DFT results

We ran HSE06 on the (100) surface plane of Pt3CaP (I4mm) (thickness t = 4.0 Å) and found that its calculated energy gap is 0.00 eV. In the lab, bulk Pt3CaP (antiperovskite-based tetragonal, P4/nmm) shows a band gap of 0 eV (a metal, no gap). We ran GAM on CaCuAl (Pnma) and found that its calculated energy gap is 0.00 eV. We ran r²SCAN+D3(BJ)-ATM on Zr2I2BrCl (P1) and found that its calculated energy gap is 0.44 eV. We ran HSE03 on the (11-20) surface plane of AlGaAsSb (R3m) (thickness t = 4.2 Å) and found that its calculated energy gap is 1.99 eV. We ran r2SCAN on the (100) surface plane of Pt3Si (Pnma) (thickness t = 8.3 Å) and found that its calculated energy gap is 0.00 eV. We ran vdW-DF3-opt1 on Al2Ni2Y (I4/mmm) and found that its calculated energy gap is 0.00 eV. When a slab model of the (111) surface of GaMg3 (thickness ≈ 12 Å) is calculated with HSE06, the calculated energy gap is 0.00 eV. When Sn2Ag2Ca (Fmmm) is calculated with vdW-DF, the calculated energy gap is 0.00 eV. We ran HSE06 on the (101) surface plane of ZnTi (P4/mmm) (thickness t = 9.0 Å) and found that its calculated energy gap is 0.00 eV. We ran vdW-DF-C09 on the (10-10) surface plane of In3Au2IrY3 (P-62m) (thickness t = 13.2 Å) and found that its calculated energy gap is 0.00 eV. We ran rev-vdW-DF2 on InBiTe3 (Cm) and found that its calculated energy gap is 0.00 eV. When the (0001) surface plane of Co2Si3 (P-3m1) (thickness t = 13.9 Å) is calculated with PBEsol+SOC, the calculated energy gap is 0.00 eV. When chalcopyrite SnZnAs2 is calculated with LDA, the calculated energy gap is 0.00 eV. When SnZnAs2 (I-42d) is measured, the band gap is 0.73 eV (chalcopyrite, at Γ). When the (0001) surface plane of Mo2TaTi2 (R-3m) (thickness t = 4.6 Å) is calculated with HSE06, the calculated energy gap is 0.00 eV. When the (100) surface plane of Ga5Co2Sr (Immm) (thickness t = 5.9 Å) is calculated with HSE12, the calculated energy gap is 0.00 eV. When IrCoTi2Ge2 (Pmc21) is calculated with HSE06, the calculated energy gap is 0.00 eV. We ran HSE06 on the (11-20) surface plane of Zn3MgS3Se (P3m1) (thickness t = 7.8 Å) and found that its calculated energy gap is 3.59 eV. When the (010) surface plane of SnPb3Se4 (C2/m) (thickness t = 10.7 Å) is calculated with HISS+SOC (remark: doubtful: the gap is so narrow that the bands may be crossed or inverted), the calculated energy gap is 0.05 eV. We ran HSE06 on Ni4PtFeMn4 (P4/m) and found that its calculated energy gap is 0.00 eV. When the (100) surface plane of Al8Mo2Nb (C2/m) (thickness t = 4.5 Å) is calculated with PBEsol, the calculated energy gap is 0.00 eV. We ran HSE06 on Ru5CuNi4Co4 (Pm) and found that its calculated energy gap is 0.00 eV. When an ultrathin sheet of GeSeTe (P3m1) (4 ML) is calculated with r²SCAN+rVV10, the calculated energy gap is 0.00 eV. We ran r²SCAN+D3(BJ) on TaMoWReSe8 (Pmm2) and found that its calculated energy gap is 0.00 eV. When the (100) surface plane of OsRbCsO4 (I-4) (thickness t = 6.6 Å) is calculated with HSE06, the calculated energy gap is 2.56 eV.